Computed values

r2SCAN+SOC predicts that the Zr_Ta defect in CoTaSi (F4̄3m, No. 216) (1 in 8) has a ΔE_sub of 0.32 eV. PBEsol gives the Ti_V defect (next to 4 Al, 1 Mn and 9 V) in AlMnV₄ (P4/mmm, No. 123) (1 in 16) a ΔE_sub of -0.22 eV. optPBE-vdW predicts that the Si_Ge defect in La₃GeS₂ (P3̄m1, No. 164) (1 in 4) has a ΔE_sub of 0.41 eV. SevenNet-l3i5 (machine-learned potential) gives the S_P defect in SrGe₂P₂ (R3̄m, No. 166) (1 in 14) (remark: doubtful: it includes the strain energy of another functional's geometry) a ΔE_sub of -0.84 eV. r2SCAN+SOC predicts that the Hf_Pd defect in FeSi-type AlPd (1 in 16) (remark: doubtful) has a ΔE_sub of 2.35 eV. mBEEF gives the Na_K defect in AlKFr₂Cl₆ (Fm3̄m, No. 225) (1 in 4) (remark: doubtful: it includes the strain energy of another functional's geometry) a ΔE_sub of 0.64 eV. MACE-MPA-0 (machine-learned potential) gives the Sr_Cs defect in VCs₂Cl₄Br₂ (I4/mmm, No. 139) (1 in 8) a ΔE_sub of -2.21 eV. r2SCAN+rVV10 predicts that the Zn_Ge defect in niobium digermanide (NbGe₂) (P3₂12, No. 153) (1 in 18) has a ΔE_sub of 0.22 eV.